DFT (LDA) gives a 2D slab of GeSb₂Se₄ (space group R3m, No. 160) (2 layers thick) (remark: doubtful) a work function of 4.70 eV.